NH3SO3 (Pbca): theory against experiment

Density: calculated: r²SCAN+rVV10 2.22 g/cm³ | expt.: 2.126 g/cm³ (298 K)
Formation energy: calculated: r²SCAN+rVV10 -0.966 eV/atom | expt.: -674.9 kJ/mol, or -0.8744 eV/atom (formation enthalpy, single crystal, 298.15 K); -161.3 kcal/mol, or -0.8743 eV/atom (formation enthalpy, 298 K)